First-principles data

the aqueous equilibrium [Ce(C3H3O4)(OH)(H2O)6]²⁺ + C3H2O4²⁻ ⇌ [Ce(C3H2O4)2(H2O)4] + 3 H2O, ligand, in any protonation state: malonate by ωB97M-V/SMD//B3LYP-D4 with 12 explicit outer waters (remark: this method missed its lab check; the method's mean absolute error on like measurements is 2.5 log units) → log10 of the binding constant at 25 °C 10.0, standard Gibbs energy of reaction at 25 °C -57.3 kJ/mol
Mg-doped layered hexagonal ZnS (4.17% of cation sites, layers held flat), stress-free, Zn46Mg2S48 SQS supercell, one configuration by HSE06 on r2SCAN+rVV10 geometries (remark: not checked against measurements) → energy relative to the wurtzite phase 323.3 meV per formula unit
platinum dialuminide (Fm-3m), isolated [110] wire in vacuum, 1.05 nm in diameter,, wire stoichiometry Al14Pt7, 21 atoms in the 1D unit cell, temperature 300 K, axial current flow by r²SCAN (remark: not checked against measurements; partly reconstructed from the ideal cut) → ballistic conductance (Fermi level shifted by -0.2 eV) 5.88 G₀, ballistic conductance (Fermi level shifted by -0.1 eV) 5.96 G₀, ballistic conductance (Fermi level shifted by +0.1 eV) 6.55 G₀, ballistic conductance (Fermi level shifted by +0.2 eV) 5.14 G₀
F/Ge(110) at a coverage of one F on every top-layer Ge atom, etch step (*Ge)GeF3 + H2O(g) → *GeH + GeF3(OH)(g) (H2O breaking the last Ge-Ge back bond; once the site has reacted with 2 F2), A_cell = 1.36 nm² by HSE06-D3(BJ)//r2SCAN+rVV10 (remark: r2SCAN+rVV10 missed its lab check on barriers; a higher saddle may lie on the way; may include the relief of strain in an etched pit; other bonds change too; the saddle covers only a later part of the step; the saddle covers only part of the step) → reverse barrier (from the adsorbed products) 1.05 eV